DFT results

crystal; space group; case; theory; remark; result
YAl3; P63/mmc; vacancy on the Y sublattice; r²SCAN; "not checked against measurements; a lower path may exist; an unusually large prefactor, for which the harmonic approximation is untested"; Vineyard attempt frequency (along c) 3500 THz
Al vacancy on Al-terminated D023 Al3Zr(112); -; without reconstruction, thermodynamically most stable termination; r²SCAN; "not checked against measurements; a lower path may exist; may include the magnetism of the slab's underside"; "Vineyard attempt frequency (across [-110]) 6.0 THz; magnitude of the saddle's imaginary frequency (across [-110]) 2.0 THz"
Cu adatom on (001)-oriented C2/m CuAl with a mixed Al/Cu top layer; -; ideal cleavage, energetically preferred termination, indexed in the cell with β = 125°; r²SCAN; not checked against measurements; "Vineyard attempt frequency (across [0-10]) 2.9 THz; magnitude of the saddle's imaginary frequency (across [0-10]) 1.5 THz"
Pd2Si; P-62m; Si on Pd's site paired with one Pd vacancy; r²SCAN; "not checked against measurements; its lowest form is 2 × Pd vacancy plus Si interstitial; the vibrations may not be converged with the k-points; a lower path may exist; the crystal distorts easily, so it may depend on the cell; may be far off, as the crystal is nearly unstable"; Vineyard attempt frequency (in the basal plane) 0.36 THz